First-principles data

Crystal	Space group	Case	Theory	Volume per atom [A^3/atom]
rhombohedral PbBrI	R-3m	biaxially strained by -2% in the (0001) plane	PET-OMAD-S+D3(BJ) (machine-learned potential)	34.6
tetragonal magnesium aluminum nitride (Mg3AlN3)	P4/mmm	-	TPSS	12.0